Na2HfO3 (Pnma) by r2SCAN meta-GGA -> E_form -2.71 eV per atom
film of tetragonal Ta5Ge3 (110) on α-AlAsO4 (10-12), fit 2 by r2SCAN+rVV10 -> closest atomic contact across the interface 1.91 angstrom
film of tetragonal NbPd3 (112) on cubic FeNi3 (110), fit 2 by r2SCAN+rVV10 -> separation work 4.24 J m⁻², closest atomic contact across the interface 2.44 angstrom, junction contact potential 0.523 eV
film of tetragonal MnF2 (101) on tetragonal NiF2 (100) by r2SCAN+rVV10 -> separation work 1.57 J m⁻², closest atomic contact across the interface 2.00 angstrom, potential step due to the interface dipole -1.28 eV